First-principles data

formula	system	theory	remark	segregation energy from a substitutional site in bulk Ir (negative if bound) (most stable site) [eV]
Ag segregated at the Σ7 (321)[-111] symmetric tilt grain boundary in fcc Ir	one solute atom per 0.83 nm²	PBEsol	the same calculation in r2SCAN missed its lab check	-0.40